Simulation summary

Task: estimate the rev-vdW-DF2 result for CH2OH adsorbed on PF3-precovered Rh(111) with 3.0 PF3 per nm² (1.01 nm² cell).
Answer: net Bader charge on the adsorbate -0.03 e, work function change on adsorption -0.32 eV and highest harmonic wavenumber of the adsorbate 3543 cm-1

Q: What does r²SCAN+rVV10 give for HNMe2 adsorbed on AlN(0001), with three F for every four top Al atoms (coverage 1.00 per nm², intact) (remark: the slab has an unscreened polarization field; a bond of the surface opens)?
A: The net Bader charge on the adsorbate is 0.06 e and the vacuum level shift on adsorption is 0.32 eV.

Task: estimate the r²SCAN+rVV10 result for SiMe2(NMe2)2 adsorbed on bare hexagonal La2O3(0001) (coverage 0.83 per nm², intact).
Answer: net Bader charge on the adsorbate 0.06 e and vacuum level shift on adsorption 0.14 eV

Task: estimate the rev-vdW-DF2 result for HCO adsorbed on Ir(111) precovered with 1.2 (EtCp) per nm² (1.61 nm² cell).
Answer: net Bader charge on the adsorbate -0.49 e, work function change on adsorption 0.01 eV and highest harmonic wavenumber of the adsorbate 2911 cm-1

Task: estimate the r²SCAN+rVV10 result for SiH2(NEt2)2 adsorbed on Si0.5Ge0.5(100), with OH on each dimer's Si and H on its Ge, on alternate sides of the row (coverage 0.41 per nm², intact) (remark: one random arrangement of the alloy).
Answer: net Bader charge on the adsorbate 0.07 e and vacuum level shift on adsorption -0.35 eV

Task: estimate the rev-vdW-DF2 result for HCOO* on Mo(110) at an acac precoverage of 2.3 nm⁻² (1.75 nm² cell, acac: acetylacetonate) (remark: the layer has a lower arrangement that the search missed).
Answer: net Bader charge on the adsorbate -1.27 e, work function change on adsorption -0.15 eV and highest harmonic wavenumber of the adsorbate 2965 cm-1

Q: What does r²SCAN+rVV10 give for TiI4 adsorbate on a bare m-ZrO2(-111) slab (coverage 0.75 per nm², intact) (remark: at best metastable, as a reacted form is lower in r2SCAN+rVV10)?
A: The net Bader charge on the adsorbate is -0.18 e and the vacuum level shift on adsorption is 0.46 eV.

Task: estimate the rev-vdW-DF2 result for Ti(CH3CH(CH3)O)4 adsorbed on Si-terminated C54-TiSi2(111) precovered with 3.3 N(CH3)2 per nm² (1.82 nm² cell).
Answer: net Bader charge on the adsorbate -0.05 e, work function change on adsorption 0.21 eV and highest harmonic wavenumber of the adsorbate 3022 cm-1